Simulation summary

- Si(ads) on Mo(110) predosed with Si to 11.4 atoms per nm², slab cell with a surface area of 1.75 nm²: rev-vdW-DF2 minimum Si-Si bond length between adsorbate and surface 2.43 Å, minimum adsorbate–surface Si–Mo distance 2.67 Å
- m-ZrO2, substitutional Sr on the Zr site (SrZr), charge -1, spin 1/2, about C1 symmetry, nucleus: Zr with 7 O at 2.05 to 2.26 Å, 6.83 Å from the atom with the most spin: HSE06 (remark: this charge is never the stable one; the isotropic part lacks core polarization) anisotropic component (A∥ − A_iso)/2 of the ⁹¹Zr hyperfine tensor -0.24 MHz
- the reactant complex of the gas-phase abstraction MoO2Br2 + GeH3 → MoO2Br + GeH3Br, doublet: PBE0-D3(BJ)//ωB97X-D3(BJ) (remark: not checked against measurements) enthalpy minus the summed enthalpies of the isolated reactants, all at 298 K -16.8 kJ/mol
- a regular Si-O bond near the interface of Si4O5N2 on Si(001), 1.4 Å into the amorphous Si4O5N2 from interface 1, total charge 0, reaction: among the atoms of Si-O + H2, a step that breaks H-H and forms Si-H and O-H: RPBE (remark: one path at one site in one model; a more direct path may be much lower; not checked against measurements) E_a (forward) 2.85 eV
- a-In–Ga–Zn–O with cation ratio In:Ga:Zn = 5:1:3, O atom (bonded to 2 In, 1 Ga and 1 Zn; 3.33 Å from the defect) at an O vacancy (charge +2; the missing O was bonded to 3 In and 1 Zn; nearest metals Zn at 2.1 Å, In at 2.5 Å, In at 2.6 Å, In at 2.8 Å and Zn at 3.1 Å): HSE06 on r²SCAN geometries (remark: such values missed their lab check; a learned potential made the glass; includes a lasting rearrangement of the glass) ¹⁷O quadrupolar coupling constant C_Q 3.14 MHz
- a-Ga2O3, O atom (bonded to 4 Ga at 1.89 to 2.30 Å), sample 7, generated by quenching, no defect introduced: r²SCAN with semicore states (remark: such values missed their lab check; a learned potential made the glass) ¹⁷O quadrupolar coupling constant C_Q 2.86 MHz
- dissociation of [Fe(C2H5O7P2)(H2O)4]⁻ into [Fe(C2H4O7P2)(H2O)4]²⁻ and H⁺ in water, ligand, in any protonation state: 1-hydroxyethane-1,1-diphosphonate: PBE0-D3(BJ)/SMD//B3LYP-D4 with 12 explicit outer waters (remark: the same calculation in ωB97M-V/SMD missed its lab check; the method's mean absolute error on like measurements is 2.2 log units) −log₁₀ K_a (T = 25 °C) 4.5
- B1 MgO, substitutional Hf on the Mg site (HfMg), charge 0, spin 1, about C2h symmetry, nucleus: O with 6 Mg at 2.10 to 2.11 Å, 3.64 Å from the atom with the most spin, mean of 4 alike: r²SCAN on HSE06 geometries (remark: in a test radical the isotropic part was over 25% off the all-electron value) isotropic ¹⁷O HFCC -9.52 MHz, axial component of the ¹⁷O hyperfine tensor, (A∥ − A_iso)/2 -0.47 MHz
- Si(100)-(2×1), with one F on each dimer atom, N atom (bonded to 2 C and Hf; N-C 1.45 Å, N-Hf 2.06 Å) of intact adsorbed HfCp(NMe2)3, coverage 0.85 per nm²: r²SCAN on r²SCAN+rVV10 geometries (remark: partly dissociated, with a bond stretched by over 18%; at best metastable, as a reacted form is lower) ground-state Bader charge of N -1.28 e, Bader charge on N in the core-hole state, including the charge of the hole -1.20 e, core-hole-induced increase in the adsorbate's Bader electron count (overestimates CT) 0.14
- alpha-Al2O3 (space group R-3c), substitutional Ni on the Al site (NiAl), charge -2, spin 1/2, about C1 symmetry, nucleus: Al with 6 O at 1.81 to 2.07 Å, 2.76 Å from the atom with the most spin: HSE06 spin density integrated over the atom's Voronoi cell 0.000 electrons
- a-In–Ga–Zn–O with cation ratio In:Ga:Zn = 2:3:1, O atom (neighbours Ga at 1.76 Å (which has 3 O), In at 2.06 Å (6 O), Zn at 2.17 Å (5 O); 3.11 Å from the defect) at an O vacancy (charge +2; the missing O was bonded to 2 In and 2 Ga; nearest metals Ga at 2.4 Å, In at 2.5 Å, Ga at 2.6 Å, In at 2.9 Å and In at 3.6 Å), 1 eV line broadening, absolute energy scale set by the measured peak of ZnO: LAK with a full core hole on r²SCAN geometries (remark: such values missed their lab check; a learned potential made the glass) E_onset (O K-edge, σ = 0.25 Mb) 530.18 eV, E_centroid (O K-edge XAS, 528–548 eV) 538.56 eV, E_peak (O K-edge XAS, peak 1 of 5) 530.6 eV, photon energy of O K-edge absorption peak 2 of 5 534.2 eV, O K-edge absorption peak energy (3rd of 5 peaks) 535.8 eV, O K-edge XAS peak position (4th of 5 peaks) 537.7 eV
- Pca2_1 Hf0.5Zr0.5O2 (010) slab in vacuum (6 cation layers), c-axis polarization, alternating hafnium and zirconium planes, H2O uptake of 3 per 27 Å² per side: r²SCAN on r²SCAN+rVV10 geometries (remark: not checked against measurements; some molecules are loosely bound and turn easily; sensitive to the arrangement of H) unsigned vacuum potential jump ΔV_vac between opposite faces 0.06 eV
- amorphous ZrSiO4, reaction Si-O + H2 → Si-H + H-O of one molecule with one Si-O bond, at one 1.59 Å bond picked for a low transition state, with the attacked Si bonded to 4 O, and the leaving O to 1 Si and 1 Zr at an angle of 126° to the bond: r²SCAN+rVV10 (remark: not checked against measurements; a learned potential made the glass; the search is unsure in glasses with a metal) energy of the unreacted molecule adjacent to the bond vs. the isolated molecule and guest-free glass 0.07 eV
- amorphous In-Zn oxide (In:Zn = 1:3), Zn atom (bonded to 4 O; 3.63 Å from the defect) at an O vacancy (charge +2; the missing O was bonded to 1 In and 2 Zn; nearest metals Zn at 2.2 Å, In at 2.2 Å, Zn at 2.2 Å, Zn at 2.5 Å and Zn at 2.8 Å): HSE06 on r²SCAN geometries (remark: such values missed their lab check; a learned potential made the glass; the sign means little, as η is near 1) zinc-67 quadrupolar coupling C_Q -16.5 MHz
- fluorinated monoclinic HfO2(-111), with 18.3 F per nm², ligand transfer F* + In(CH3)3 → CH3* + InF(CH3)2, which hands CH3 to a top Hf atom (originally bonded to 5 F and 3 O), 1.31 nm² cell: r²SCAN+rVV10 (remark: this method missed its lab check on barriers; a barrierless path may exist; a lower path may exist; the starting site has a lower form; the surface is metastable, as it has a lower form) ΔE‡ relative to the adsorbed state 0.47 eV, transition state energy with respect to the separated reactants -0.17 eV, transition-state energy relative to the adsorbed products 0.80 eV
- the transition state of the gas-phase protolysis Ni(dmap)2 + CH3OH → Ni(CH3O)(dmap) + Hdmap, triplet path; Hdmap: 1-dimethylamino-2-propanol, dmap: 1-dimethylamino-2-propoxide: ωB97X-V absolute value of the imaginary frequency 667 cm⁻¹, Σq_Hirshfeld (atoms of reactant 1) 0.09 e, total spin population on the atoms of the first reactant 1.95